Computed values

wurtzite AlN co-doped with Sr (25% of cation sites) and Ge (25% of cation sites), stress-free, Al24Sr12Ge12N48 SQS supercell, one configuration; r²SCAN+rVV10 (remark: this method missed its lab check); k_t² 1.8 %
w-GaN with 4.17% As on the anion sublattice, supercell of Ga48N46As2, σij = 0 for all components; DFT (LDA) (remark: not checked against measurements); k_t² 1.7 %
magnesium-doped wurtzite ZnS (4.17% of cation sites), stress-free, Zn46Mg2S48 SQS supercell, one configuration; DFT (LDA) (remark: not checked against measurements); k_t² 0.4 %
wurtzite GaN co-doped with Li (8.33% of cation sites) and Ti (16.7% of cation sites), stress-free, Ga36Ti8Li4N48 SQS supercell, one configuration; DFT (LDA) (remark: not checked against measurements); k_t² 3.7 %
w-AlN with 2.08% As on the anion sublattice, supercell of Al48N47As, σij = 0 for all components; DFT (LDA) (remark: the same calculation in r2SCAN+rVV10 missed its lab check); k_t² 8.0 %
wurtzite GaN co-doped with Ca (12.5% of cation sites) and Ge (12.5% of cation sites), stress-free, Ga36Ca6Ge6N48 SQS supercell, one configuration; r²SCAN+rVV10 (remark: not checked against measurements); k_t² 2.4 %